Computed values

Within r2SCAN, BaFCl (P4/nmm) is found to have a hole conductivity effective mass (directional harmonic mean) of 1.670 m0.